| compound | space group | method | remark | energy of formation [eV per atom] |
|---|---|---|---|---|
| RhAgGeS4 | Imma | r2SCAN | - | -0.50 |
| gallium scandium aluminum nitride GaSc2Al3N6 | P3m1 | PBEsol | - | -1.36 |
| Mg4ZnCdO6 | C2/m | PBEsol | - | -2.21 |
| intermetallic SrCuGa3 | I4mm | r2SCAN | - | -0.43 |
| intermetallic CaLaRhCu | Amm2 | PBEsol | - | -0.37 |
| BaCa2LaCu | P4/mmm | r2SCAN | - | 0.03 |
| Ag2AlBTe4 | I-4 | LDA | doubtful: it includes the strain energy of another functional's geometry | -0.03 |
| zirconium molybdenum silicide ZrMoSi | Fmmm | vdW-DF3-opt2 | - | -0.51 |
| NiSe6I2 | P-1 | rVV10 | - | -0.15 |
| GaIn4As3Sb2 | R3m | PBEsol | - | -0.11 |
| CrSr2O2Cl2 | I4/mmm | r2SCAN | not the ground state | -2.67 |
| iridium platinum silicide IrPtSi2 | Pmc21 | r2SCAN | - | -0.78 |
| SnGe4C7 | P3m1 | HSE06 | - | 0.85 |
| intermetallic MoWAl | I4mm | HSE06 | doubtful: it includes the strain energy of another functional's geometry | -0.07 |
| barium magnesium oxide BaMg2O3 | Immm | revTPSS | doubtful: it includes the strain energy of another functional's geometry | -2.68 |
| yttrium lutetium oxide Y2Lu2O | P4/mmm | r2SCAN | - | -1.17 |